Within r2SCAN, self-trapped holes (a peroxide at charge +2) in amorphous InGaZnO4 of low density (5.24 g/cm³) (on atoms within a few Å of an O site at the top of the valence band, originally bonded to Ga at 1.88 Å, Zn at 1.94 Å, In at 2.01 Å) (remark: a learned potential made the glass; not checked against measurements, and a related check on crystals missed; one site in one model; the holes would rather be in the valence band) is found to have a transition level (+2/0) below E_c of 1.64 eV and a transition level (+2/0) above E_v of -0.37 eV.